Computed values

Within r²SCAN with HSE06 band edges, a W/Ge(001) Schottky contact is found to have an electron barrier of 0.66 eV and a hole barrier of -0.01 eV. Experiment gives W on Ge a Schottky barrier for electrons of 0.48 eV (300 K, n-type).
the WB(001) [I4$_1$/amd]/BaAgSb(10$\bar{1}$0) [P6$_3$/mmc] interface was studied in r²SCAN+rVV10 with HSE06 band edges (remark: this method failed a lab check: a barrier's change between two metals on one substrate), where its electron barrier equals 0.60 eV and its hole barrier equals -0.25 eV.
a FeB$_4$/Si(001) Schottky contact was studied in r²SCAN with HSE06 band edges (remark: this method failed its lab check), where its electron barrier equals 0.37 eV and its hole barrier equals 0.75 eV.
a TiNi$_3$/6H-SiC(0001) Schottky contact was studied in r²SCAN with HSE06 band edges (remark: this method failed its lab check), where its electron barrier equals 1.44 eV and its hole barrier equals 1.47 eV.
a TaNi$_3$/ZnSe(001) Schottky contact was studied in r²SCAN with HSE06 band edges (remark: this method failed its lab check), where its electron barrier equals 1.39 eV and its hole barrier equals 0.90 eV.
Within r²SCAN with HSE06 band edges, a Ti$_2$N/4H-SiC(000$\bar{1}$) Schottky contact (remark: this method failed its lab check) is found to have an electron barrier of 1.43 eV and a hole barrier of 1.71 eV.
Within r²SCAN+rVV10 with HSE06 band edges, the SrMg(100) [Pm$\bar{3}$m]/HgCdTe$_2$(001) [P$\bar{4}$m2] [zincblende (100)] interface (remark: this method failed a lab check: a barrier's change between two metals on one substrate) is found to have an electron barrier of -0.43 eV and a hole barrier of 0.86 eV.
an Y$_5$Si$_3$/Si(111) Schottky contact, with Pt segregation was studied in r²SCAN with HSE06 band edges (remark: this method failed its lab check), where its electron barrier equals 0.27 eV and its hole barrier equals 0.85 eV.
the YSb(100) [Fm$\bar{3}$m]/SiO$_2$(001) [I$\bar{4}$2d] interface was studied in r²SCAN+rVV10 with HSE06 band edges (remark: this method failed a lab check: a barrier's change between two metals on one substrate), where its electron barrier equals 3.08 eV and its hole barrier equals 4.75 eV.
Within r²SCAN with HSE06 band edges, a Tb/AlP(110) Schottky contact (remark: this method failed a lab check: a barrier's change between two contacts on one III–V crystal; this method failed a lab check: a barrier's change between two nitrides or other such compounds on Si or Ge; 4f levels left out) is found to have an electron barrier of 0.50 eV and a hole barrier of 1.75 eV.
the Cu$_6$Sn$_5$(100) [C2/c]/Sc$_4$C$_3$(110) [I$\bar{4}$3d] interface was studied in r²SCAN+rVV10 with HSE06 band edges (remark: this method failed a lab check: a barrier's change between two metals on one substrate), where its electron barrier equals 1.03 eV and its hole barrier equals -0.06 eV.
the Co$_2$FeSi(110) [Fm$\bar{3}$m]/HgCdTe$_2$(100) [P$\bar{4}$m2] [zincblende (110)] interface was studied in r²SCAN+rVV10 with HSE06 band edges (remark: this method failed a lab check: a barrier's change between two metals on one substrate), where its electron barrier equals -0.22 eV and its hole barrier equals 0.65 eV.
Mo on CdS(10-10) was studied in r²SCAN with HSE06 band edges (remark: this method failed a lab check: a barrier's change between two contacts on one III–V crystal; this method failed a lab check: a barrier's change between two nitrides or other such compounds on Si or Ge), where its electron barrier equals 0.03 eV and its hole barrier equals 2.14 eV.
Within r²SCAN+rVV10 with HSE06 band edges, the Zr$_2$InN(0001) [P6$_3$/mmc]/MgB$_7$(001) [Imma] interface (remark: this method failed a lab check: a barrier's change between two metals on one substrate) is found to have an electron barrier of 0.62 eV and a hole barrier of 1.53 eV.
a-Ta$_2$Zr$_2$O$_9$ on a GaN substrate was studied in r²SCAN with hybrid band edges (remark: a learned potential made the glass; this method failed a lab check: barrier for electrons), where its electron barrier equals 1.381 eV.
Within DFT-HSE06, O in place of N at the interface of TiN(111) on GaN(10-10) (3.03×10¹⁴ per cm²) (remark: a lone dopant may differ; an idealized interface; the same calculation in r2SCAN failed its lab check on Si and Ge) is found to have an electron barrier of 0.85 eV and a hole barrier of 2.35 eV.
R-3m HgIn(01-12) on P3121 AlAsO4(01-12) was studied in r²SCAN+rVV10 with HSE06 band edges (remark: this method failed a lab check: a barrier's change between two metals on one substrate), where its electron barrier equals 1.55 eV and its hole barrier equals 4.68 eV.
an YIr$_2$/AlGaN$_2$(000$\bar{1}$) Schottky contact was studied in r²SCAN with HSE06 band edges (remark: this method failed its lab check), where its electron barrier equals 0.82 eV and its hole barrier equals 3.36 eV.
the Fe$_3$Al(100) [Fm$\bar{3}$m]/PbZrO$_3$(001) [Pbam] interface was studied in r²SCAN+rVV10 with HSE06 band edges (remark: this method failed a lab check: a barrier's change between two metals on one substrate), where its electron barrier equals 0.80 eV and its hole barrier equals 2.73 eV.
a Zr$_3$Si$_2$/Si(001) Schottky contact, with Bi segregation was studied in r²SCAN with HSE06 band edges (remark: this method failed its lab check), where its electron barrier equals 0.30 eV and its hole barrier equals 0.82 eV.
Within r²SCAN with HSE06 band edges, a LaC$_2$/Si(110) Schottky contact (remark: this method failed its lab check) is found to have an electron barrier of 0.50 eV and a hole barrier of 0.62 eV.
CoSi$_2$(001)/Si(001) interface with a half-monolayer of Co and interstitial O (1.69×10¹⁴ per cm²) was studied in DFT-HSE06 (remark: an idealized interface; the same calculation in r2SCAN failed its lab check), where its electron barrier equals 0.80 eV and its hole barrier equals 0.36 eV.
Within r²SCAN with HSE06 band edges, an Au/AlGaAs$_2$(001) Schottky contact (remark: this method failed a lab check: a barrier's change between two contacts on one III–V crystal; this method failed a lab check: a barrier's change between two nitrides or other such compounds on Si or Ge) is found to have an electron barrier of 1.14 eV and a hole barrier of 0.60 eV.
a-Ge$_{0.9}$Ta$_{0.1}$O$_{1.76}$N$_{0.2}$ on a GaN substrate was studied in r²SCAN with hybrid band edges (remark: a learned potential made the glass; this method failed a lab check: barrier for electrons), where its electron barrier equals 1.118 eV.